First-principles data

## WTi$_{3}$C$_{4}$ [P6$_{3}$/mmc], start: r²SCAN
G0W0@r²SCAN results
Z(E$_{F}$) from r2SCAN-based G0W0: 0.73
G0W0/r2SCAN relative band narrowing at E$_{F}$: -16 %
G0W0 occupied bandwidth (r2SCAN starting point): 7.63 eV